Ti₂SbTe₂ [P6₃/mmc] was studied in r2SCAN+rVV10, where its magnetic moment equals 0.00 μ_B/atom. Ga₄SnO₈ [C2/m] was studied in r2SCANh, where its calculated band-gap energy equals 3.91 eV. LaY₈Al₁₅N₂₄ [P1] (spin-unpolarized) was studied in r2SCANh, where its formation energy from the elements equals -1.61 eV/atom. Within r2SCAN+rVV10, pyrite-type CdSe₂ is found to have a crystal density of 6.14 g/cm^3, an energy relative to competing phases of 18 meV per atom and a cohesive energy of 2.71 eV/atom. Within r2SCAN, Hf₂TaB₂ [P4/mbm] (spin-unpolarized) is found to have a cell volume per atom of 13.9 Å³/atom. The (134̄1) surface of Ti₆Ru₆OsAl [R3̄] was studied in r2SCAN, where its γ_surf equals 3.07 J/m^2. spinel Ni₃Se₄ was studied in r2SCAN, where its largest atomic magnetic moment equals 0.47 Bohr magnetons, its saturation magnetisation μ_0M_s equals 0.04 T and its unsigned degree of spin polarisation at EF equals 57 %. Ga2S3 [Iba2] was studied in r2SCAN, where its calculated direct gap Eg^dir equals 2.67 eV. When Ga2S3 (Cc) is measured, the band gap is 3.2 eV.